DFT results

| Crystal | Space group | System | Functional | Remark | Mean atomic volume [Å3/atom] |
|---|---|---|---|---|---|
| C3BrN | P21/m | external pressure of 2 GPa | PET-MAD-S 1.6+D3(BJ) (machine-learned potential) | - | 16.4 |
| Sn3S2BrCl | Cm | - | LDA | doubtful: it relaxed to a cell whose proportions differ from the given one's by over 8% | 27.3 |
| TaNbAg | P4/nmm | - | SG4 | - | 17.3 |
| WPtAgAl | F-43m | - | HSE06 | - | 15.4 |